Computed values

Q: What does r²SCAN give for K2HgF5 [P4/mmm, No. 123]?
A: The cell volume per atom is 19.3 Å^3/atom.

Task: estimate the MACE-MPA-0 (machine-learned potential) result for Cd2HgZnSe2S2 [Pmm2].
Answer: incompressibility 47 GPa

Task: estimate the HISS result for GaBiO4 [Cmmm, No. 65] (strained +4.5% in shear between [100] and [001]).
Answer: calculated direct band gap 2.408 eV, elastic strain energy 5.489 meV/atom and shear stress σs 3.455 GPa

Task: estimate the r²SCAN result for Cs2SrSn2S4 [C2/m, No. 12].
Answer: CBM effective mass 0.45 m_0

Task: estimate the SCAN result for Al2STe2 [Imm2].
Answer: formation enthalpy -0.73 eV atom⁻¹

Q: What does LDA give for HfNb [P21/m, No. 11]?
A: The calculated bandgap is 0.00 eV.
As measured, HfNb (phase not stated) has a band gap of 0 eV (a metal, no gap).

Task: estimate the LDA result for GeTe [P63/mmc].
Answer: near-Fermi-level density of states (DOS, window half-width ≈ 0.2 eV) 0.174 states/eV per atom and ⟨vF⟩ 6.149 10⁵ m/s

Q: What does PET-OMat-S (machine-learned potential) give for FeS [P63/mmc, No. 194]?
A: The softest optical mode frequency at q = 0 (negative if unstable) is -30.72 cm^-1.

Q: What does rVV10 give for ordered HfTe0.25Se0.75 [I4mm, No. 107]?
A: The incompressibility is 54 GPa.

Task: estimate the LDA result for Eu3Mg2Cu2P4 [P-3m1, No. 164] (at the lattice parameters of Ba3Mg2Cu2P4).
Answer: magnetic moment 1.91 μ_B/atom

Task: estimate the HSE result for PbBrI [C2/m].
Answer: calculated direct band gap 3.180 eV

Task: estimate the GGA-PBEsol result for TaWMo2N4 [P-3m1, No. 164].
Answer: electron-phonon resistivity at 300 K 14.8 μΩ cm

Task: estimate the HSE result for B5P3Sb2 [R3m, No. 160] ((0001) in-plane biaxial strain of +3%).
Answer: calculated direct band gap 1.504 eV, elastic strain energy 26.39 meV/atom and average in-plane stress (σxx + σyy)/2 (tensile > 0) 9.466 GPa

Task: estimate the WC result for V3Zn [Pm-3n] (on the lattice of V3Au).
Answer: magnetic moment 0.35 μ_B/atom

Q: What does GGA-PBEsol give for Ce3GaO [Pm-3m]?
A: The near-Fermi-level density of states (DOS, window half-width ≈ 0.4 eV) is 3.096 states/eV per atom, the electron spin polarization in an energy window around EF is 24.82 %, the max. Γ phonon freq. (computed cell) is 464.1 cm^-1 and the maximum site-projected spin moment is 0.351 Bohr magnetons.

Task: estimate the r²SCAN result for CaLaAuCu [Amm2, No. 38] (at the lattice parameters of CaLaPdCu).
Answer: average nearest-neighbor distance 2.896 Å and ⟨dNN⟩ (Au site, 9-fold coordination) 3.013 Å

Q: What does r²SCAN give for Ti3PtZn2 [P-3m1, No. 164]?
A: The formation enthalpy is -0.43 eV atom⁻¹.

Q: What does r²SCAN give for LiCd2InTe3Se [Cm]?
A: The harmonic average of the effective mass of holes over crystal directions is 0.326 m_0, the max. Γ phonon freq. (computed cell) is 327.2 cm^-1 and the enthalpy of mixing ΔH_mix from the I-42m end members LiCd2InTe4 and LiCd2InSe4 is 6.248 meV/atom.

Q: What does M05-2X give for ordered CuInS1.5Te0.5 [C2, No. 5]?
A: The calculated bandgap is 3.58 eV.

Task: estimate the TM result for ordered Sr0.5Ba0.5 [Pm-3m, No. 221].
Answer: near-Fermi-level density of states (DOS, window half-width ≈ 0.2 eV) 1.540 states/eV per atom and ⟨vF⟩ 2.460 10⁵ m/s

Q: What does GGA-PBEsol give for AuGa5 [P-62m, No. 189]?
A: The cell volume per atom is 17.6 Å^3/atom.

Q: What does MS0 give for ordered SnSSe0.5Te0.5 [P3m1, No. 156] (-0.5% uniaxial deformation along [1-100])?
A: The near-Fermi-level density of states (DOS, window half-width ≈ 0.2 eV) is 0.192 states/eV per atom.

Q: What does rigid-ion Morse (force field) give for Al2ZrO5 [Cmcm, No. 63] ((001) plane strained biaxially by +1%, remaining dimensions unchanged)?
A: The elastic strain energy is 3.216 meV/atom and the average in-plane stress (σxx + σyy)/2 (tensile > 0) is 4.484 GPa.

Q: What does HSE give for Ti2ZnGa [P4/mmm]?
A: The incompressibility is 120 GPa.